DFT results

We ran optB88-vdW//rev-vdW-DF2 on the reaction SiH3CH3* → CH3* + SiH3* on Si-terminated NbSi2(10-12) precovered with 6.5 Br per nm² (1.53 nm² cell) (remark: the same calculation in rev-vdW-DF2 missed its lab check on clean surfaces' barriers; the surface itself rearranges; the layer rearranges into a higher form than its reference, and a lower one may exist) and found that its reverse activation barrier from the separately adsorbed products is 1.58 eV and its energy of the transition state relative to the gas-phase reactant is 1.53 eV. When N2H4* → NH2NH* + H* on Ir(111) precovered with 2.9 CH2CHCH2/nm² (surface cell area 1.03 nm²) is calculated with r2SCAN+rVV10//rev-vdW-DF2 (remark: the same calculation in rev-vdW-DF2 missed its lab check on clean surfaces' barriers; the layer rearranges into a higher form than its reference, and a lower one may exist), the reverse activation barrier from the separately adsorbed products is 1.14 eV. When the reaction HCl* → Cl* + H* on Ni-terminated δ-Ni2Si(100) (axes b < a < c) precovered with 5.7 Cl per nm² (surface cell area 1.05 nm²) is calculated with RPBE//rev-vdW-DF2, the reverse activation barrier from the separately adsorbed products is 0.70 eV. We ran RPBE//rev-vdW-DF2 on Cl loss from SiCl3OH* to give SiCl2OH* and Cl* on the Si-terminated (110) facet of Mo3Si already carrying 11.8 O adatoms per nm² (surface cell area 1.35 nm²) (remark: the surface itself rearranges; the layer rearranges into a lower form than its reference; the layer has a lower arrangement that the search missed) and found that its reverse activation barrier from the separately adsorbed products is 1.06 eV. We ran optB88-vdW//rev-vdW-DF2 on the transfer of one hydrogen atom from N(CH3)2* to the surface, leaving CH3NCH2*, on Co/Si-terminated CoSi(100) with Si preadsorbed at an areal density of 12.8 nm⁻² (surface cell area 1.17 nm²) (remark: the same calculation in rev-vdW-DF2 missed its lab check on clean surfaces' barriers; the surface itself rearranges; the barrier may be too high, as the path starts above the reactants' lowest state) and found that its reverse activation barrier from the separately adsorbed products is 1.39 eV.